Calculated properties

Ba₂CuO₃ (space group Immm, no. 71) by DFT (r2SCAN) => maximum first-shell bond length around oxygen 2.058 Å
C₂₆H₁₇F₂NO₄ (space group P-1, no. 2), at 4 GPa by rVV10 => maximum first-shell bond length around oxygen 1.460 Å, volume change -15.02 %
C₄H₁₀N₂O₂ (space group Pnma, no. 62) by HSE06+D3 => maximum first-shell bond length around oxygen 1.262 Å
La₂TaNbO₈ (space group C2, no. 5), -2.25% equibiaxial strain in (100) by DFT (PBEsol) => maximum first-shell bond length around oxygen 1.939 Å, out-of-plane strain ε_⊥ for the (100) orientation 1.958 %
SrSnO₃ (space group Imma, no. 74), +2% equibiaxial strain in (100) by hybrid DFT (HSE06) => maximum first-shell bond length around oxygen 2.095 Å, out-of-plane strain ε_⊥ for the (100) orientation -1.282 %
Ti₃VO₈ (space group Immm, no. 71) by DFT (r2SCAN) => maximum first-shell bond length around oxygen 1.983 Å
ordered Ba₀.₂₅Ca₀.₇₅O (space group Cmmm, no. 65), at 4.5 GPa by hybrid DFT (HSE06) => maximum first-shell bond length around oxygen 2.580 Å, volume change -4.060 %
ScVO3 (space group Pnma), +1% uniaxial strain along [010] by hybrid DFT (HSE06) => maximum first-shell bond length around oxygen 2.388 Å
C₄H₁₂F₄O₂Se₂Sn₂ (space group P-1, no. 2), at 1 GPa by r²SCAN+D3(BJ) => maximum first-shell bond length around oxygen 1.715 Å, volume change -6.030 %
OF₂ (space group Pnma, no. 62), at 8 GPa by r²SCAN+D3(BJ) (remark: doubtful) => maximum first-shell bond length around oxygen 1.413 Å
Al2Ti2O7 (space group C2/c), at 12 GPa by DFT (r2SCAN) => maximum first-shell bond length around oxygen 1.935 Å, volume change -12.80 %
C₄H₆N₆O₃ (space group C2/c, no. 15), +2.4% equibiaxial strain in (001) by HSE06+D3 => maximum first-shell bond length around oxygen 1.352 Å
C₁₂H₄I₄O₂S₄ (space group P-1, no. 2), -0.5% equibiaxial strain in (100) by r²SCAN+rVV10 => maximum first-shell bond length around oxygen 1.239 Å, out-of-plane strain ε_⊥ for the (100) orientation 0.435 %
gamma-TaNO, -0.8% equibiaxial strain in (100) by hybrid DFT (HSE06) => maximum first-shell bond length around oxygen 1.963 Å, out-of-plane strain ε_⊥ for the (100) orientation 0.845 %
La₄CuO₇ (space group C2/m, no. 12), -1.6% axial strain in the [100] direction by DFT (r2SCAN) => maximum first-shell bond length around oxygen 2.512 Å, mean transverse normal strain 0.668 %
C7H8O2Te (space group P-1) by HSE06+D3 => maximum first-shell bond length around oxygen 1.422 Å